First-principles data

At the B2GP-PLYP-D3(BJ)//ωB97X-D3(BJ) level, the gas-phase dissociative ionization e⁻ + C2F5CH2OH → CF3CF2CHOH + H⁺ + 2 e⁻ (parent molecule: 2,2,3,3,3-pentafluoro-1-propanol) (remark: this method's mean absolute error is over its lab check's limit) shows a thermochemical threshold energy at 0 K of 17.52 eV.
According to r²SCAN, the non-dissociated basal ⟨a⟩ screw dislocation in GaN (gallium nitride) (space group P63mc) (Burgers vector 1/3⟨11-20⟩, line along ⟨11-20⟩, core structure: shuffle set, in the middle of a six-membered ring, dipole array with cores 16 Å apart) (remark: the same calculation in HSE06 missed its lab check) has a highest filled level above the bulk valence band (with a bulk gap of 2.37 eV) of 0.16 eV and a lowest empty level above the bulk valence band (with a bulk gap of 2.37 eV) of 2.15 eV.
At the rev-vdW-DF2 level, an ordered monolayer of the alkyne C12H5F17 (Si-H* + R-C≡CH → Si-CH=CHR*, R = 1H,1H,2H,2H-perfluorodecyl) on (100)-oriented silicon (2x1 reconstruction, each dimer atom passivated by one hydrogen atom) (Γ = 3.38 molecules nm⁻², 2/cell) (remark: not checked against measurements) shows a reaction energy per molecule (from the uncoated surface and the gas, negative if favourable) of -2.70 eV and a reaction energy per area (from the uncoated surface and the gas, negative if favourable) of -9.1 eV/nm².
At the r2SCAN on PBEsol geometries level, random substitution of tungsten by aluminum in W (space group Im-3m) (3.0 for every 100 atomic sites of the perfect crystal) shows a rough share of the projected density of states at the Fermi level (on W) of 100 % and a rough share of the projected density of states at the Fermi level (on Al) of 0.0 %.
According to GGA-PBEsol, interstitial Li in wurtzite ZnO (space group P63mc) (charge +1) has a distance from Li to O (the 3 nearest O) of 1.92 Å, a stretching force constant between Li and O (the 3 nearest O) of 2.1 eV/Å², a distance from Li to Zn (the 3 nearest Zn) of 2.40 Å, a stretching force constant between Li and Zn (the 3 nearest Zn) of 2.8 eV/Å², a distance from Li to Zn (the 4th to 6th nearest Zn) of 2.46 Å and a stretching force constant between Li and Zn (the 4th to 6th nearest Zn) of 2.3 eV/Å².
At the r2SCAN+rVV10//rev-vdW-DF2 level, C6H6* → cyclo[CCHCHCHCHCH]* + H* on the Ru(10-15) surface (remark: not checked against measurements) shows a reaction energy (each species adsorbed separately) of -0.39 eV.
According to r²SCAN, a Zn atom (bonded to 4 O; 3.58 Å from the defect) at an O vacancy (charge +2; the missing O was bonded to 1 In, 1 Ga and 2 Zn; nearest metals Ga at 2.0 Å, Zn at 2.1 Å, Zn at 2.2 Å, In at 2.4 Å and Ga at 3.5 Å) in amorphous InGaZnO4 (a-InGaZnO4) (remark: such values missed their lab check; a learned potential made the glass) has a quadrupole coupling C_Q of ⁶⁷Zn of 33.5 MHz and a field-gradient asymmetry η of 0.50.
At the scalar-relativistic r2SCAN level, a free pair of neutral sulfur and nickel atoms (state: lowest found, ratio: interaction energy / unscreened nuclear repulsion energy) (remark: not checked against measurements) shows a screening function (0.5 Å apart) of 0.0664, a screening function (0.6 Å apart) of 0.0457, a screening function (0.7 Å apart) of 0.0296, a screening function (0.8 Å apart) of 0.0189, a screening function (0.9 Å apart) of 0.0123 and a screening function (1 Å apart) of 0.00822.
At the r2SCAN+rVV10 level, HCl on a free-standing WS2 monolayer (molecularly adsorbed at 0.72 per nm²) (remark: not checked against measurements) shows an adsorption energy (negative if bound) of -0.16 eV.
At the detailed balance with unit sticking on rev-vdW-DF2 level, AlH2I* on Al/Ir-terminated IrAl(110) (remark: this method missed its lab check on binding energies; a bond is so stretched that an adsorbate may be little more than its pieces) shows a log10 of the desorption rate constant in s⁻¹ (200 °C) of -21.5, a log10 of the desorption rate constant in s⁻¹ (300 °C) of -14.8 and a log10 of the desorption rate constant in s⁻¹ (400 °C) of -10.2.
At the r²SCAN level, an O atom (bonded to 1 In and 3 Zn; 3.62 Å from the defect) at an O vacancy (charge 0; the missing O was bonded to 2 In and 1 Ga; nearest metals Ga at 1.5 Å, In at 1.8 Å, Zn at 3.2 Å, In at 3.3 Å and Zn at 3.4 Å) in amorphous In-Ga-Zn oxide (In:Ga:Zn = 5:1:6) (remark: not checked against measurements; a learned potential made the glass; includes a lasting rearrangement of the glass; with the core hole its sign may differ) shows an initial-state O 1s binding-energy shift (relative to its element's mean in the defect-free film) of -0.05 eV and an initial-state O 1s binding-energy shift (relative to the same atom without the defect) of -0.11 eV.
According to scalar-relativistic LDA, an isolated pair of neutral Zn and Xe atoms (lowest electronic state found, relative to the separate atoms) (remark: not checked against measurements) has an interaction energy (1.3 Å apart) of 49.35 eV, an interaction energy (1.4 Å apart) of 33.66 eV, an interaction energy (1.5 Å apart) of 23.18 eV, an interaction energy (1.6 Å apart) of 16.10 eV, an interaction energy (1.8 Å apart) of 7.954 eV and an interaction energy (2 Å apart) of 4.067 eV.
At the HSE06 on r2SCAN geometries level, an O atom (bonded to 3 In at 2.06 to 2.15 Å) in amorphous multicomponent oxide with In, Ga and Zn cations in a mole ratio of 10:1:1 (non-defective cell, melt-quench realization 3) (remark: such values missed their lab check; a learned potential made the glass) shows a quadrupole coupling C_Q of ¹⁷O of 4.76 MHz.
At the harmonic transition-state theory on r2SCAN+rVV10//rev-vdW-DF2 level, the elementary step MoO(OH)Br2* + H* → MoOBr2* + H2O* on Mo(321) (remark: the same calculation in rev-vdW-DF2 missed its lab check on barriers; only an estimate, as no saddle converged; further bonds break past the saddle) shows a log10 of the forward rate constant in s⁻¹ (200 °C, per site at unit coverages) of -1.5, a log10 of the forward rate constant in s⁻¹ (300 °C, per site at unit coverages) of 1.3 and a log10 of the forward rate constant in s⁻¹ (400 °C, per site at unit coverages) of 3.3.
At the HSE level, Mn migration by the interstitial mechanism in 3C-SiC (space group F-43m) (path: the lowest for long-range travel, charge +2) (remark: not checked against measurements) shows a migration barrier of 2.54 eV, a migration volume (positive if pressure raises the barrier) of 2.6 Å³, a slope of the migration barrier with tensile biaxial strain in the (001) plane of -50 meV/%, a slope of the migration barrier with tensile strain under uniaxial stress along [110] (minimum over orientations) of -81 meV/% and a slope of the migration barrier with tensile strain under uniaxial stress along [110] (maximum over orientations) of 27 meV/%.
At the r2SCAN+rVV10 level, the etch step *PtF2 + *F → PtF3(g) (the Pt is an adatom, and takes F from the terrace) on Pt(111) with a terrace F coverage of 0.9 nm⁻² (cell area 1.07 nm²) (remark: its electronic state is in doubt) shows a Bader charge of the reacting F atom at the transition state of -0.61 e.
According to rev-vdW-DF2//r2SCAN+rVV10, the reaction N-AlCl2* + N2H4 → N-AlCl(NHNH2)* + HCl (co-reactant's ligand exchange; following N-H* + AlCl3 → N-AlCl2* + HCl; the grafted Al is bonded to one N and two NH2 of the surface) on AlN(10-10), with one NH2 on each top Al and one H on each top N (0.93 nm² cell) (remark: not checked against measurements) has an adsorption energy before reaction (negative if bound) of -0.62 eV, a reaction energy (from the separated reactants to the separated products) of 1.24 eV, a reaction energy (from the separated reactants to the separated products, at the best site found) of 0.86 eV, a reaction energy (from the separated reactants to the adsorbed products, before desorption) of 0.07 eV and a desorption energy of the gaseous product of 1.16 eV.
At the r²SCAN level, a chlorine dopant on a nitrogen site (Cl_N) in sinoite (Si2ON2) shows a distance from the Cl atom to its nearest neighbour, Si (charge -2) of 2.55 Å and a displacement of the Cl atom from the lattice site (charge -2) of 2.26 Å.
According to PBEsol on r2SCAN geometries, Sn interstitial in a-WN (initially placed in the largest voids and relaxed, averaged over sites) (remark: the same calculation in r2SCAN missed its lab check; a learned potential made the glass; other atoms move most in some hops; the glass settled further at some sites; single hops understate the barrier to diffusion) has a barrier of the easiest single hop of 1.57 eV and a solution energy at the easiest hop's saddle (against bulk Sn) of 3.13 eV.
At the HSE06 on r2SCAN geometries level, an In atom (neighbours O at 2.04, 2.05, 2.11 and 2.14 Å; nearest metal Ga at 3.37 Å; 4.79 Å from the defect) at an O vacancy (charge +1; the missing O was bonded to 3 Ga; nearest metals Ga at 1.9 Å, Ga at 2.2 Å, Ga at 2.2 Å, Ga at 3.3 Å and In at 3.3 Å) in indium gallium oxide (amorphous, 1 In per 1 Ga) (remark: a learned potential made the glass; it may ionize in a larger cell; this form is never the stable one in HSE06) shows a net s spin on the atom (in its PAW sphere) of 0.006 electrons, a net p spin on the atom (in its PAW sphere) of 0.002 electrons and a net d spin on the atom (in its PAW sphere) of 0.001 electrons.
At the transition-state theory on rev-vdW-DF2//r2SCAN+rVV10 level, the reaction HfCpCl3 → HfCl3* + C5H5* (HfCpCl3 = trichloro(cyclopentadienyl)hafnium) on clean (111) facet of Cu (0.88 nm² supercell, gas pressure 10 Pa) (remark: this method missed its lab check on sticking probabilities; the product can fall back, so it assumes a further step that takes 1 s; with estimated vibrations) shows a log10 of the net rate per site in s⁻¹, ignoring competing reactions (150 °C) of -8.0, a log10 of the net rate per site in s⁻¹, ignoring competing reactions (250 °C) of -9.1, a log10 of the net rate per site in s⁻¹, ignoring competing reactions (350 °C) of -9.8 and a log10 of the net rate per site in s⁻¹, ignoring competing reactions (450 °C) of -10.3.
At the ωB97M-V/C-PCM//B3LYP-D4 level, the aqueous cleavage of the Si-O bond of SiH-O at a corner of the cage Si4O6, whose other corners bear H (a cluster model of hydrogen silsesquioxane) by HF2⁻ (associative pathway, 3 additional explicit waters, etchant concentration 1 mol/L) (remark: this method missed its lab check) shows a Gibbs energy of the reactant complex relative to the separated reactants (25 °C) of 34.3 kJ/mol, a Gibbs energy of the intermediate relative to the separated reactants (adduct, 25 °C) of 7.7 kJ/mol, a Gibbs energy of the second transition state relative to the separated reactants (Si-O breaks, 25 °C) of 14.2 kJ/mol and a Gibbs energy of the product complex relative to the separated reactants (25 °C) of -69.2 kJ/mol.
According to HSE06-D3(BJ) on r2SCAN+rVV10 geometries, a stack of two identically oriented InSe monolayers with a lateral offset midway between those of AbbA BccB and AbbA CaaC (2 GPa pressure applied perpendicular to the layers, first letter is the lowest site, anion sites in capitals) (remark: not checked against measurements; sensitive to the layer spacing, which this method didn't relax) has an energy (enthalpy) relative to AbbA BccB stacking of 52.23 meV per unit cell.
At the HSE06 on r2SCAN geometries level, an O atom (bonded to 2 In and 1 Ga at 1.84 to 2.06 Å) in amorphous multicomponent oxide with In, Ga and Zn cations in a mole ratio of 4:1:1 (non-defective cell, melt-quench realization 3) (remark: such values missed their lab check; a learned potential made the glass) shows a quadrupole coupling C_Q of ¹⁷O of 4.35 MHz.